Simulation summary

Within r²SCAN, ScNiSi [No. 189] is found to have a rigidity modulus of 87 GPa and a Young's modulus of 218 GPa. Zr$_{5}$SnBi$_{2}$ [No. 12] was studied in GGA-PBE, where its rigidity modulus equals 22 GPa and its Young's modulus equals 62 GPa.